According to r2SCAN + spin-orbit coupling, Li3Ca2PaSe6 (C2/m) has a valence-band spin splitting of 0.00 meV, a linear-in-k valence-band spin-splitting parameter of 0.00 eV Å, a spin splitting of the conduction band of 0.00 meV and a conduction band spin splitting parameter αc of 0.00 eV Å.
According to r2SCAN + spin-orbit coupling, RbKSe3 (Cmc2_1, no. 36) has a valence-band spin splitting of 8 meV and a spin splitting of the conduction band of 0.00 meV.
At the r2SCAN + spin-orbit coupling level, BaSb2S4 (Cmcm, no. 63) shows a valence-band spin splitting of 0.00 meV, a linear-in-k valence-band spin-splitting parameter of 0.00 eV Å, a spin splitting of the conduction band of 0.00 meV and a conduction band spin splitting parameter αc of 0.00 eV Å.
According to r2SCAN + spin-orbit coupling, SrSc2Se4 (Pnma, no. 62) has a valence-band spin splitting of 0.00 meV, a linear-in-k valence-band spin-splitting parameter of 0.00 eV Å, a spin splitting of the conduction band of 0.00 meV and a conduction band spin splitting parameter αc of 0.00 eV Å.
According to r2SCAN + spin-orbit coupling, KTeO2Br (P2_1/m, no. 11) has a valence-band spin splitting of 0.00 meV, a linear-in-k valence-band spin-splitting parameter of 0.00 eV Å, a spin splitting of the conduction band of 0.00 meV and a conduction band spin splitting parameter αc of 0.00 eV Å.
According to r2SCAN + spin-orbit coupling, Ag4HfSe4 (I-42m, no. 121) has a valence-band spin splitting of 63 meV, a linear-in-k valence-band spin-splitting parameter of 0.70 eV Å and a spin splitting of the conduction band of 0.00 meV.
According to r2SCAN + spin-orbit coupling, C30H28N2O4S4 (P-1, no. 2) has a valence-band spin splitting of 0.00 meV, a linear-in-k valence-band spin-splitting parameter of 0.00 eV Å, a spin splitting of the conduction band of 0.00 meV and a conduction band spin splitting parameter αc of 0.00 eV Å.
According to r2SCAN + spin-orbit coupling, Rb3ScS3 (C2/m, no. 12) has a valence-band spin splitting of 0.00 meV, a linear-in-k valence-band spin-splitting parameter of 0.00 eV Å, a spin splitting of the conduction band of 0.00 meV and a conduction band spin splitting parameter αc of 0.00 eV Å.
According to r2SCAN + spin-orbit coupling, potassium triiodomercurate(II) (Pna2_1, no. 33) has a valence-band spin splitting of 0.00 meV, a linear-in-k valence-band spin-splitting parameter of 0.07 eV Å, a spin splitting of the conduction band of 0.00 meV and a conduction band spin splitting parameter αc of 0.15 eV Å.
According to r2SCAN + spin-orbit coupling, C28H12F4I2N2 (P-1, no. 2) has a valence-band spin splitting of 0.00 meV, a linear-in-k valence-band spin-splitting parameter of 0.00 eV Å, a spin splitting of the conduction band of 0.00 meV and a conduction band spin splitting parameter αc of 0.00 eV Å.
At the r2SCAN + spin-orbit coupling level, NaCoS2 (P-3m1, no. 164) shows a valence-band spin splitting of 0.00 meV, a linear-in-k valence-band spin-splitting parameter of 0.00 eV Å, a spin splitting of the conduction band of 0.00 meV and a conduction band spin splitting parameter αc of 0.00 eV Å.
At the r2SCAN + spin-orbit coupling level, C18H10Cl2O2 (P-1, no. 2) shows a valence-band spin splitting of 0.00 meV, a linear-in-k valence-band spin-splitting parameter of 0.00 eV Å, a spin splitting of the conduction band of 0.00 meV and a conduction band spin splitting parameter αc of 0.00 eV Å.